With derived from a calculation of effective masses (r²SCAN on HSE06+D3's structure, without spin-orbit coupling), we obtain for ordered TeI₀.₅Cl₀.₅ (C2/m, monoclinic) a contrast between the electrons' and the holes' directions in r2SCAN of 26.6.